Relaxed structures from a DFT study of As on In's site near the interface of HfO2 on In-terminated InAs(001)

They can include metastable forms and reference structures, such as a clean host or a free molecule. Learned potentials proposed many of the starting structures, and made any amorphous part.

A periodic cell (As41H2Hf42In47O95), relaxed in r2SCAN:
227
Lattice="12.2171 0 0 0 12.2171 0 -0.5656 0.4822 28.2393" pbc="T T T"
In 11.872 2.746 0.205
In 5.893 3.271 0.168
In 8.697 6.845 0.407
In 9.379 11.943 0.445
In 2.752 6.495 0.768
As 3.735 11.535 1.387
As 10.701 7.983 1.636
As 1.147 4.617 1.665
As 7.353 4.911 1.712
As 7.387 10.851 1.772
As 4.529 1.638 1.888
As 10.261 1.695 1.928
As 4.493 8.048 1.868
As 1.371 10.934 1.883
In 2.824 3.23 3.19
In 11.916 6.217 3.21
In 9.018 9.32 3.236
In 11.998 0.271 3.342
In 8.789 3.349 3.346
In 5.877 6.363 3.361
In 6.02 0.175 3.482
In 2.815 9.347 3.477
As 1.369 1.74 4.846
As 4.33 4.755 4.793
As 10.44 4.762 4.848
As 1.26 7.696 4.825
As 7.489 7.842 4.842
As 10.497 10.867 4.825
As 7.46 1.758 4.981
As 4.426 10.863 4.96
In 12.008 9.301 6.34
In 2.857 0.185 6.399
In 9.01 0.159 6.413
In 12.029 3.247 6.355
In 5.835 3.268 6.401
In 2.823 6.25 6.378
In 8.947 6.295 6.391
In 5.963 9.325 6.432
As 4.322 1.744 7.942
As 10.547 1.692 7.903
As 1.281 4.784 7.95
As 7.388 4.792 7.908
As 4.382 7.779 7.89
As 10.49 7.802 7.91
As 1.35 10.806 7.876
As 7.488 10.85 7.969
In 8.984 3.257 9.343
In 5.87 0.173 9.394
In 2.879 9.299 9.444
In -0.184 12.31 9.399
In 2.805 3.266 9.481
In 5.872 6.298 9.476
In 12.001 6.337 9.503
In 8.997 9.274 9.504
As 7.45 1.726 10.813
As 1.267 1.674 10.923
As 4.295 4.839 11.02
As 10.406 4.808 10.961
As 7.406 7.786 11.043
As 10.643 10.715 10.992
As 4.425 10.812 10.96
As 1.334 7.849 11.057
In 8.93 12.262 12.194
In 5.982 3.312 12.324
In 11.912 3.203 12.391
In 2.832 12.356 12.377
In 8.913 6.279 12.613
In 5.959 9.362 12.613
In 2.783 6.339 12.66
In -0.021 9.368 12.779
As 4.499 1.672 13.678
As 10.21 1.693 13.734
As 1.239 4.587 14.027
As 7.738 10.79 13.958
As 7.333 4.696 14.138
As 10.575 7.657 14.173
As 4.289 7.965 14.181
As 1.512 11.075 14.245
In 6.011 12.351 15.12
In 3.091 3.164 15.245
In 11.809 0.437 15.312
In 8.516 2.726 15.503
In 11.52 5.542 15.516
In 5.59 6.107 15.493
In 9.434 9.397 15.773
In 3.228 9.732 15.95
O 11.071 10.8 16.04
O 10.068 4.138 16.129
O 3.911 4.916 16.065
O 5.147 10.818 16.229
O 6.686 1.703 16.442
O 2.735 1.709 16.623
O -0.14 2.01 16.78
H 8.165 9.329 16.936
O 9.428 1.693 17.18
O 1.563 9.26 17.308
O 5.611 6.352 17.646
O 8.425 6.544 17.647
O 10.875 8.365 17.554
O 11.786 5.372 17.687
Hf -0.261 10.13 17.737
Hf 10.708 3.225 17.824
O 4.123 9.057 17.816
Hf 1.453 1.695 18.03
Hf 3.862 5.308 18.074
Hf 5.669 10.373 18.185
Hf 5.835 1.823 18.274
O 4.699 3.377 18.305
O 0.785 11.946 18.283
O 2.278 3.931 18.55
Hf 10.233 6.722 18.492
O 7.52 11.408 18.525
O 4.896 12.296 18.495
O 10.107 10.893 18.608
O 2.288 6.552 18.697
Hf 9.075 0.5 18.796
Hf 7.073 6.816 18.994
O 6.899 8.893 19.002
O 9.742 4.601 19.143
Hf 2.57 8.684 19.086
O 0.108 3.091 19.201
O 7.553 2.037 19.262
Hf 0.762 5.165 19.442
O 10.024 2.129 19.636
O 2.597 1.313 19.686
O 0.458 9.615 19.671
Hf 8.625 9.969 19.723
O 2.889 10.606 19.748
O 9.012 7.78 19.853
O 11.751 6.875 19.959
O 4.361 5.137 20.051
O 7.225 5.081 20.073
Hf 3.478 3.233 20.23
O 4.326 7.931 20.196
Hf 8.464 3.512 20.316
O 5.325 10.466 20.252
O 5.054 1.906 20.42
Hf 1.21 11.499 20.419
Hf 4.225 12.14 20.463
O 11.72 12.525 20.561
O 8.986 11.853 20.741
O 2.141 4.912 20.989
Hf 11.525 2.381 21.099
O 1.829 7.862 21.116
O 10.208 9.535 21.227
Hf -0.067 8.42 21.267
O -0.297 4.551 21.375
Hf 3.454 6.523 21.422
O 6.864 7.313 21.466
Hf 5.598 8.917 21.513
O 7.659 9.772 21.707
O 1.205 2.523 21.844
O 2.637 12.178 21.831
O 5.79 12.356 21.906
O 9.719 3.25 21.976
O 6.959 3.293 22.026
O 8.868 5.855 22.032
Hf 8.868 7.957 21.999
Hf 10.552 11.508 22.081
O 0.385 10.452 22.156
O 3.725 2.913 22.274
Hf 6.888 5.314 22.317
O 4.986 5.621 22.526
Hf 5.5 1.977 22.591
O 10.85 7.439 22.63
O 11.15 1.164 22.685
Hf 10.551 5.093 22.797
O 4.216 8.075 22.795
Hf 1.411 4.475 22.88
Hf 2.28 1.453 23.244
Hf 7.135 11.414 23.165
O 2.718 5.898 23.32
O 5.566 10.123 23.257
O 9.015 12.25 23.425
O 0.075 5.644 23.824
Hf 9.852 1.932 24.003
O 8.605 8.04 23.962
O 10.822 10.602 24.033
O 4.055 1.044 24.127
O 6.663 1.057 24.096
O 11.108 3.505 24.118
O 0.963 0.421 24.313
O 1.903 3.188 24.313
O 6.872 5.36 24.335
Hf 4.507 6.16 24.441
Hf 0.711 10.617 24.374
Hf 4.256 9.282 24.591
O 9.832 5.727 24.668
O 0.386 8.584 24.687
O 2.731 10.601 24.728
Hf 10.613 7.818 24.784
O 8.371 3.005 24.871
O 7.733 10.521 24.973
O 5.758 7.837 25.089
O 3.188 7.67 25.268
O 4.133 4.554 25.433
O 10.637 0.915 25.51
Hf 9.597 11.192 25.646
Hf 11.614 4.805 25.703
Hf 7.517 8.548 25.702
Hf 8.253 4.863 25.845
Hf 6.992 1.818 25.946
O 9.714 9.109 26.017
Hf 3.853 12.331 26.002
Hf 1.347 7.389 26.107
O 4.961 10.465 26.145
O 1.391 5.363 26.161
O 11.529 6.813 26.248
Hf 2.513 3.66 26.306
O 0.219 11.091 26.324
Hf 0.311 0.998 26.415
O 2.372 1.451 26.462
O 8.218 0.502 26.649
O 0.317 3.151 26.59
O 8.121 6.727 26.615
O 5.249 1.287 26.708
O 10.034 4.305 26.935
O 6.908 3.643 26.951
H 2.897 6.728 27.414
O 7.013 8.872 27.658
O 10.029 11.104 27.66
O 1.013 8.46 27.757
O 3.369 4.089 27.997
O 3.462 11.54 27.955
In -0.401 10.029 28.148
O -0.287 1.187 28.227
In 5.306 10.013 28.222

A periodic cell (As41H2Hf42In47O95), relaxed in r2SCAN:
227
Lattice="12.2171 0 0 0 12.2171 0 -0.5656 0.4822 28.2393" pbc="T T T"
O 0.459 0.718 0.114
In 5.872 9.359 0.084
In 11.88 2.703 0.189
In 5.894 3.195 0.234
In 8.705 6.763 0.4
In 9.267 11.892 0.491
In 3.125 5.783 0.619
As 3.418 11.36 0.799
As 10.691 7.903 1.638
As 4.339 1.401 1.677
As 1.132 4.489 1.684
As 7.397 4.809 1.738
As 4.479 7.735 1.801
As 7.354 10.727 1.814
As 10.267 1.622 1.903
As 1.366 10.738 1.951
In 2.781 3.037 3.171
In 11.94 6.16 3.194
In 12.012 0.204 3.3
In 9.032 9.219 3.258
In 5.89 0.079 3.356
In 8.808 3.234 3.365
In 5.932 6.257 3.405
In 2.869 9.113 3.403
As 4.316 4.622 4.741
As 10.459 4.683 4.831
As 1.265 7.606 4.829
As 10.506 10.802 4.802
As 1.348 1.626 4.872
As 7.363 1.635 4.889
As 7.513 7.757 4.874
As 4.396 10.73 4.879
In 12.013 9.239 6.326
In 5.822 3.175 6.375
In 12.022 3.177 6.361
In 2.834 6.136 6.353
In 8.975 6.205 6.403
In 5.96 9.261 6.408
In 2.86 12.272 6.371
In 8.962 12.304 6.35
As 4.31 1.65 7.913
As 10.502 1.618 7.864
As 1.281 4.713 7.948
As 7.377 4.71 7.885
As 4.373 7.709 7.858
As 10.5 7.742 7.907
As 1.343 10.732 7.879
As 7.477 10.789 7.949
In 8.979 3.198 9.336
In 2.884 9.23 9.437
In 5.872 12.335 9.386
In 12.014 12.262 9.374
In 2.811 3.192 9.466
In 5.876 6.244 9.451
In 12.013 6.287 9.502
In 8.996 9.223 9.49
As 7.442 1.68 10.812
As 1.251 1.625 10.907
As 10.4 4.767 10.947
As 4.419 10.766 10.949
As 4.291 4.795 10.998
As 7.397 7.745 11.029
As 10.632 10.678 10.982
As 1.333 7.809 11.059
In 8.93 12.229 12.201
In 5.978 3.281 12.316
In 11.914 3.173 12.383
In 2.831 12.321 12.365
In 8.916 6.253 12.604
In 5.961 9.335 12.608
In 2.793 6.308 12.655
In -0.021 9.349 12.774
As 4.488 1.651 13.673
As 10.206 1.679 13.732
As 1.237 4.568 14.018
As 7.732 10.766 13.964
As 7.324 4.682 14.126
As 10.568 7.651 14.167
As 4.285 7.956 14.182
As 1.509 11.064 14.245
In 6.018 12.352 15.123
In 3.104 3.17 15.241
In 11.819 0.456 15.321
In 8.523 2.737 15.503
In 11.529 5.55 15.511
In 5.596 6.109 15.495
In 9.457 9.393 15.795
In 3.235 9.74 15.961
O 11.08 10.82 16.044
O 10.07 4.158 16.126
O 3.917 4.921 16.071
O 5.144 10.833 16.244
O 6.681 1.71 16.445
O 2.746 1.734 16.636
O -0.134 2.042 16.783
H 8.174 9.364 16.942
O 9.433 1.724 17.181
O 1.569 9.295 17.326
O 10.876 8.4 17.549
O 5.616 6.375 17.647
O 8.429 6.586 17.646
O 11.791 5.403 17.685
Hf -0.254 10.166 17.748
Hf 10.713 3.26 17.83
O 4.124 9.084 17.837
Hf 1.458 1.739 18.037
Hf 3.867 5.332 18.079
Hf 5.667 10.402 18.205
Hf 5.835 1.843 18.281
O 4.701 3.399 18.319
O 0.787 11.986 18.287
Hf 10.237 6.755 18.494
O 7.518 11.447 18.527
O 4.891 12.32 18.52
O 2.28 3.963 18.56
O 10.106 10.927 18.61
O 2.305 6.59 18.706
Hf 9.073 0.537 18.797
Hf 7.077 6.854 18.994
O 6.912 8.93 18.999
O 9.747 4.641 19.141
Hf 2.573 8.723 19.11
O 0.107 3.133 19.214
O 7.555 2.075 19.26
Hf 0.766 5.208 19.449
O 10.026 2.169 19.637
O 2.593 1.346 19.695
O 0.461 9.665 19.681
Hf 8.629 10.008 19.728
O 2.89 10.644 19.783
O 11.767 6.931 19.945
O 9.018 7.811 19.858
O 7.235 5.119 20.073
O 4.369 5.169 20.055
Hf 3.48 3.266 20.244
O 4.338 7.984 20.23
Hf 8.478 3.543 20.322
O 5.33 10.491 20.276
O 5.056 1.932 20.429
Hf 1.212 11.563 20.42
Hf 4.232 12.168 20.49
O 11.71 0.37 20.557
O 8.978 11.892 20.736
O 2.149 4.969 20.992
Hf 11.529 2.422 21.117
O 1.835 7.908 21.127
O 10.213 9.579 21.219
Hf -0.066 8.466 21.269
O -0.293 4.624 21.374
Hf 3.468 6.566 21.428
O 6.867 7.355 21.478
Hf 5.611 8.966 21.565
O 7.667 9.808 21.737
O 1.22 2.612 21.836
O 2.62 12.254 21.847
O 5.815 12.376 21.917
O 6.978 3.321 22.017
O 9.749 3.282 21.972
O 8.869 5.885 22.032
Hf 8.873 7.994 22.001
Hf 10.538 11.566 22.076
O 0.385 10.525 22.155
O 3.75 2.943 22.284
Hf 6.894 5.343 22.301
O 4.995 5.656 22.523
Hf 5.527 2 22.586
O 10.848 7.463 22.609
O 11.249 1.185 22.739
Hf 10.549 5.13 22.805
O 4.251 8.1 22.841
Hf 1.392 4.575 22.88
Hf 2.276 1.551 23.239
Hf 7.173 11.448 23.223
O 2.73 5.957 23.325
O 5.578 10.173 23.334
O 9.036 12.357 23.417
O 0.065 5.724 23.857
O 8.625 8.053 23.971
O 10.785 10.625 23.967
O 4.051 1.076 24.098
O 6.643 1.068 24.116
Hf 9.956 1.94 24.102
O 11.16 3.555 24.105
O 1.923 3.314 24.311
O 6.884 5.379 24.324
Hf 0.659 10.65 24.35
Hf 4.549 6.251 24.426
O 1.163 0.455 24.492
O 0.381 8.627 24.642
O 9.821 5.722 24.678
Hf 4.25 9.323 24.659
O 2.701 10.586 24.664
Hf 10.632 7.828 24.773
O 8.395 2.965 24.902
O 7.797 10.558 25.01
O 5.794 7.903 25.131
O 3.195 7.703 25.257
O 4.189 4.645 25.444
O 10.753 0.973 25.608
Hf 11.611 4.824 25.731
Hf 7.589 8.587 25.718
Hf 9.756 11.24 25.742
Hf 8.239 4.841 25.831
Hf 3.734 12.383 25.904
Hf 6.982 1.765 25.975
O 9.763 9.116 26.036
Hf 1.327 7.485 26.128
O -0.126 11.077 26.212
Hf 2.567 3.815 26.27
O 1.353 5.432 26.269
O 11.516 6.848 26.254
O 2.559 1.799 26.424
O 4.711 10.478 26.368
Hf 0.527 0.979 26.559
O 0.324 3.144 26.593
O 8.127 6.705 26.61
O 8.287 0.516 26.667
O 5.27 1.077 26.724
O 6.85 3.598 26.94
O 10.03 4.306 26.942
H 2.92 7.031 27.334
O 2.226 11.85 27.383
O 1.001 8.615 27.649
O 7.046 8.841 27.681
O 9.983 11.078 27.781
O 3.418 4.402 28.064
In -0.456 9.979 28.132

A periodic cell (As41H2Hf42In47O95, charge +1, net moment 1 μB), relaxed in r2SCAN:
227
Lattice="12.2171 0 0 0 12.2171 0 -0.5656 0.4822 28.2393" pbc="T T T"
In 5.865 9.565 0.025
In 11.895 2.748 0.2
In 5.892 3.256 0.168
In 8.69 6.863 0.408
In 9.389 11.963 0.433
As 3.037 0.116 0.731
In 2.741 6.524 0.772
As 10.723 7.978 1.616
As 1.18 4.61 1.672
As 7.365 4.899 1.696
As 4.533 8.04 1.847
As 7.435 10.82 1.767
As 10.309 1.677 1.928
As 1.445 10.871 1.936
As 4.586 1.592 1.984
In 2.849 3.244 3.229
In 11.944 6.221 3.207
In 9.063 9.291 3.246
In 8.81 3.337 3.326
In 12.032 0.237 3.352
In 5.916 6.355 3.359
In 2.966 9.352 3.484
In 6.054 12.236 3.494
As 1.372 1.742 4.846
As 4.349 4.779 4.798
As 10.45 4.764 4.831
As 1.296 7.748 4.777
As 7.51 7.839 4.844
As 10.504 10.866 4.827
As 7.428 1.744 4.921
As 4.446 10.859 5.027
In 12.03 9.306 6.336
In 2.847 0.211 6.424
In 8.999 0.171 6.393
In 5.846 3.265 6.393
In 12.028 3.254 6.355
In 2.823 6.277 6.365
In 8.964 6.287 6.395
In 6.001 9.298 6.469
As 10.54 1.695 7.888
As 4.338 1.752 7.944
As 1.288 4.797 7.932
As 7.397 4.787 7.9
As 4.386 7.774 7.897
As 10.508 7.804 7.899
As 1.359 10.808 7.88
As 7.508 10.859 7.971
In 8.99 3.259 9.348
In 5.879 0.173 9.401
In -0.187 12.314 9.394
In 2.811 3.28 9.475
In 5.881 6.288 9.479
In 12.009 6.339 9.503
In 2.889 9.301 9.454
In 9.017 9.275 9.504
As 7.456 1.728 10.814
As 1.269 1.683 10.909
As 4.3 4.84 11.022
As 10.413 4.812 10.957
As 7.416 7.788 11.033
As 10.653 10.718 10.992
As 4.431 10.817 10.962
As 1.34 7.85 11.056
In 8.939 12.266 12.194
In 5.985 3.312 12.327
In 11.917 3.206 12.39
In 2.83 12.362 12.37
In 8.919 6.283 12.612
In 5.964 9.357 12.61
In 2.786 6.342 12.663
In -0.014 9.368 12.782
As 4.497 1.673 13.676
As 10.216 1.697 13.733
As 1.241 4.59 14.027
As 7.738 10.796 13.952
As 7.338 4.699 14.135
As 10.577 7.662 14.174
As 4.294 7.967 14.18
As 1.516 11.079 14.243
In 6.007 12.352 15.119
In 3.091 3.166 15.245
In 11.812 0.44 15.312
In 8.519 2.729 15.501
In 11.521 5.546 15.516
In 5.592 6.107 15.492
In 9.425 9.414 15.755
In 3.23 9.733 15.95
O 11.07 10.804 16.041
O 10.071 4.141 16.13
O 3.913 4.917 16.067
O 5.149 10.816 16.23
O 6.685 1.704 16.439
O 2.741 1.712 16.627
O -0.138 2.011 16.782
H 8.178 9.331 16.941
O 9.428 1.695 17.18
O 1.565 9.264 17.309
O 5.611 6.353 17.647
O 8.426 6.545 17.648
O 10.88 8.365 17.563
O 11.786 5.374 17.691
Hf -0.265 10.127 17.735
Hf 10.71 3.226 17.823
O 4.123 9.055 17.82
Hf 1.456 1.697 18.029
Hf 3.863 5.311 18.073
Hf 5.669 10.371 18.184
Hf 5.835 1.824 18.268
O 4.7 3.38 18.311
O 0.785 11.949 18.289
Hf 10.232 6.724 18.494
O 7.519 11.41 18.529
O 4.897 12.296 18.496
O 2.279 3.932 18.552
O 10.107 10.897 18.613
O 2.288 6.554 18.704
Hf 9.073 0.503 18.794
Hf 7.073 6.82 18.991
O 6.902 8.894 18.999
O 9.74 4.601 19.146
Hf 2.569 8.686 19.085
O 0.108 3.093 19.205
O 7.55 2.042 19.258
Hf 0.762 5.167 19.441
O 10.022 2.13 19.639
O 2.596 1.314 19.69
O 0.458 9.617 19.673
Hf 8.625 9.972 19.721
O 2.89 10.606 19.75
O 9.011 7.781 19.86
O 11.749 6.872 19.965
O 4.359 5.141 20.054
O 7.224 5.089 20.081
Hf 3.481 3.236 20.226
O 4.323 7.934 20.211
Hf 8.461 3.516 20.311
O 5.325 10.463 20.255
O 5.056 1.908 20.421
Hf 1.21 11.502 20.409
Hf 4.226 12.139 20.459
O 11.718 12.526 20.568
O 8.982 11.856 20.746
O 2.139 4.908 20.995
Hf 11.523 2.383 21.098
O 1.826 7.861 21.125
O 10.203 9.538 21.234
Hf -0.069 8.418 21.264
O -0.3 4.55 21.385
Hf 3.448 6.52 21.427
O 6.859 7.32 21.48
Hf 5.59 8.919 21.523
O 7.65 9.777 21.714
O 2.637 12.175 21.831
O 1.199 2.524 21.851
O 5.791 12.356 21.903
O 6.962 3.298 22.028
O 9.71 3.251 21.983
O 8.866 5.862 22.045
Hf 8.864 7.963 22.003
Hf 10.551 11.51 22.079
O 0.383 10.455 22.161
O 3.724 2.906 22.277
Hf 6.885 5.321 22.316
O 4.982 5.62 22.529
Hf 5.507 1.981 22.579
O 10.849 7.445 22.64
O 11.138 1.169 22.687
Hf 10.55 5.1 22.802
O 4.212 8.074 22.816
Hf 1.409 4.474 22.884
Hf 2.287 1.451 23.227
Hf 7.131 11.41 23.151
O 2.72 5.891 23.331
O 5.553 10.132 23.274
O 9.01 12.241 23.434
O 0.074 5.642 23.833
Hf 9.816 1.951 23.968
O 8.602 8.053 23.969
O 10.823 10.606 24.042
O 4.057 1.036 24.131
O 6.667 1.066 24.089
O 11.088 3.51 24.13
O 0.954 0.43 24.302
O 1.907 3.181 24.318
O 6.854 5.38 24.343
Hf 4.518 6.171 24.443
Hf 0.713 10.616 24.358
Hf 4.247 9.28 24.601
O 9.826 5.739 24.677
O 0.386 8.593 24.694
O 2.733 10.616 24.721
Hf 10.605 7.832 24.786
O 8.355 3.025 24.869
O 7.709 10.529 24.982
O 5.75 7.857 25.108
O 3.181 7.673 25.275
O 10.602 0.936 25.496
O 4.128 4.588 25.474
Hf 9.576 11.201 25.629
Hf 11.597 4.818 25.709
Hf 7.516 8.557 25.713
Hf 8.244 4.876 25.849
Hf 6.985 1.828 25.939
O 9.705 9.125 26.024
Hf 3.864 12.326 25.978
Hf 1.342 7.395 26.107
O 1.38 5.369 26.179
O 4.893 10.477 26.215
Hf 0.271 1.018 26.338
Hf 2.507 3.678 26.294
O 11.524 6.828 26.252
O 0.239 11.113 26.32
O 2.361 1.44 26.445
O 0.305 3.155 26.582
O 8.116 6.739 26.622
O 8.201 0.508 26.653
O 5.239 1.302 26.7
O 10.028 4.314 26.947
O 6.902 3.647 26.954
H 2.903 6.711 27.431
O 10.047 11.137 27.646
O 7.001 8.893 27.668
O 1.021 8.476 27.758
O 3.351 3.959 28.025
In -0.396 10.052 28.132
O 3.451 11.688 28.066
O -0.202 1.176 28.217

A periodic cell (As41H2Hf42In47O95), relaxed in r2SCAN:
227
Lattice="12.2171 0 0 0 12.2171 0 -0.5656 0.4822 28.2393" pbc="T T T"
In 5.952 9.523 0.064
In 11.797 3.159 0.32
In 5.951 3.249 0.363
In 8.814 6.895 0.397
In 9.316 11.907 0.467
As 2.493 0.199 0.591
In 2.721 6.643 0.76
As 10.823 8.028 1.608
As 7.523 4.939 1.709
As 1.284 4.686 1.78
As 4.722 1.504 1.881
As 10.486 1.585 1.873
As 4.592 8.029 1.867
As 7.434 10.819 1.869
As 1.494 10.748 2.106
In 3.105 3.147 3.138
In 9.133 9.266 3.249
In 8.976 3.321 3.292
In 12.009 6.313 3.264
In 6.024 6.336 3.369
In 6.164 0.244 3.54
In 12.137 0.155 3.457
In 3.119 9.374 3.587
As 1.49 1.775 4.816
As 4.423 4.782 4.799
As 10.557 4.773 4.847
As 1.419 7.764 4.842
As 7.576 7.847 4.874
As 10.532 10.849 4.884
As 7.651 1.788 5.006
As 4.608 10.939 5.049
In -0.072 3.258 6.347
In 2.925 0.223 6.411
In 5.956 3.286 6.371
In 2.917 6.261 6.395
In 9.035 6.277 6.397
In -0.102 9.314 6.359
In 9.113 0.175 6.485
In 6.087 9.332 6.489
As 10.668 1.715 7.928
As 4.43 1.766 7.93
As 7.471 4.798 7.925
As 4.471 7.79 7.91
As 10.579 7.8 7.908
As 1.439 10.829 7.894
As 1.373 4.793 7.961
As 7.589 10.864 8.025
In 9.066 3.258 9.348
In 5.934 0.18 9.409
In -0.095 12.317 9.426
In 2.897 3.267 9.475
In -0.142 6.335 9.506
In 5.949 6.299 9.489
In 2.955 9.302 9.453
In 9.091 9.262 9.523
As 7.516 1.736 10.817
As 1.351 1.689 10.934
As 4.359 4.846 11.025
As 10.471 4.815 10.966
As 10.716 10.72 11.007
As 4.487 10.818 10.972
As 7.476 7.788 11.055
As 1.398 7.854 11.06
In 8.99 12.266 12.191
In 6.033 3.31 12.323
In -0.247 3.203 12.388
In 2.887 12.352 12.385
In 8.971 6.274 12.619
In 6.005 9.349 12.616
In 2.833 6.335 12.66
In 0.032 9.359 12.785
As 4.546 1.672 13.679
As 10.249 1.708 13.728
As 1.276 4.593 14.031
As 7.764 10.81 13.951
As 7.354 4.713 14.14
As 10.616 7.66 14.175
As 4.328 7.962 14.187
As 1.549 11.076 14.244
In 6.024 12.339 15.137
In 3.115 3.149 15.235
In 11.831 0.425 15.296
In 8.52 2.741 15.478
In 11.543 5.538 15.509
In 5.601 6.099 15.517
In 9.416 9.417 15.719
In 3.229 9.717 15.943
O 11.086 10.779 15.998
O 10.081 4.142 16.112
O 3.928 4.894 16.075
O 5.143 10.809 16.236
O 6.663 1.697 16.457
O 2.733 1.7 16.615
O -0.152 1.993 16.778
H 8.194 9.278 16.925
O 9.404 1.709 17.151
O 1.556 9.238 17.29
O 8.391 6.518 17.638
O 10.871 8.341 17.559
O 11.771 5.355 17.683
O 5.585 6.34 17.667
Hf -0.274 10.103 17.706
Hf 10.696 3.218 17.811
O 4.104 9.038 17.817
Hf 1.445 1.688 18.016
Hf 3.846 5.279 18.084
Hf 5.639 10.359 18.195
Hf 5.802 1.8 18.274
O 4.67 3.352 18.329
O 0.781 11.929 18.26
Hf 10.202 6.7 18.471
O 10.082 10.879 18.539
O 7.491 11.395 18.468
O 4.865 12.278 18.521
O 2.254 3.905 18.551
Hf 9.043 0.487 18.743
O 2.272 6.532 18.7
Hf 7.054 6.808 19.001
O 6.886 8.883 18.971
O 9.708 4.581 19.132
Hf 2.545 8.67 19.081
O 0.083 3.083 19.195
O 7.518 2.013 19.258
Hf 0.738 5.151 19.433
O 9.996 2.108 19.62
O 0.447 9.601 19.641
O 2.565 1.277 19.683
Hf 8.612 9.953 19.672
O 8.979 7.743 19.842
O 2.881 10.58 19.764
O 11.72 6.845 19.945
O 4.322 5.111 20.065
O 7.189 5.06 20.078
O 4.298 7.931 20.225
Hf 3.429 3.211 20.254
Hf 8.43 3.49 20.295
O 5.32 10.449 20.277
Hf 1.197 11.501 20.378
O 5.008 1.891 20.459
Hf 4.208 12.119 20.489
O 11.705 12.525 20.532
O 8.964 11.822 20.645
O 2.1 4.905 20.985
Hf 11.509 2.357 21.086
O 1.789 7.848 21.109
Hf -0.112 8.4 21.227
O 10.179 9.517 21.155
O -0.339 4.527 21.389
Hf 3.411 6.512 21.421
O 6.831 7.308 21.457
Hf 5.564 8.909 21.555
O 7.628 9.767 21.722
O 1.206 2.518 21.804
O 2.601 12.173 21.838
O 9.667 3.22 21.97
O 6.933 3.276 22.048
O 8.827 5.844 22.036
Hf 8.831 7.961 21.987
Hf 10.496 11.503 22.015
O 5.747 12.337 21.951
O 0.354 10.432 22.104
O 3.685 2.921 22.315
Hf 6.855 5.297 22.304
O 4.956 5.623 22.507
Hf 5.465 1.957 22.631
O 10.809 7.424 22.608
O 11.125 1.155 22.676
Hf 10.5 5.072 22.8
O 4.182 8.049 22.841
Hf 1.364 4.471 22.875
Hf 2.278 1.464 23.237
Hf 7.096 11.393 23.221
O 8.941 12.281 23.248
O 2.678 5.882 23.315
O 5.516 10.1 23.323
O 0.018 5.612 23.838
Hf 9.683 1.933 23.877
O 10.706 10.53 23.886
O 8.56 8.017 23.952
O 4.027 1.036 24.128
O 6.664 1.062 24.128
O 11.004 3.471 24.133
O 1.723 3.164 24.333
O 6.798 5.381 24.339
Hf 0.626 10.519 24.252
O 0.937 12.585 24.27
Hf 4.505 6.175 24.415
O 0.354 8.517 24.631
O 9.778 5.703 24.671
Hf 4.193 9.264 24.653
Hf 10.566 7.779 24.768
O 2.636 10.556 24.758
O 8.326 3.02 24.912
O 7.755 10.538 24.994
O 5.718 7.855 25.141
O 4.104 4.526 25.345
O 3.141 7.626 25.275
O 10.514 0.939 25.42
Hf 11.54 4.753 25.697
Hf 7.512 8.565 25.702
Hf 9.701 11.154 25.692
Hf 8.158 4.874 25.865
Hf 6.951 1.795 26.005
O 9.692 9.067 26.012
O -0.2 11.01 26.034
Hf 0.237 1.067 26.092
Hf 1.291 7.348 26.099
Hf 3.754 12.294 26.064
O 1.305 5.28 26.209
O 11.495 6.776 26.233
O 2.313 1.566 26.305
Hf 2.573 3.691 26.3
O 4.805 10.432 26.298
O 8.082 6.746 26.612
O 8.201 0.492 26.688
O 5.223 1.166 26.725
O 0.063 3.034 26.756
O 6.861 3.629 26.984
O 9.959 4.45 27.011
H 2.815 6.697 27.42
O 1.008 8.54 27.677
O 7.074 8.919 27.67
O 10.029 11.104 27.716
O 2.95 11.773 27.896
O 0.313 12.591 27.933
O 3.462 4.058 27.966
In -0.261 10.27 28.126
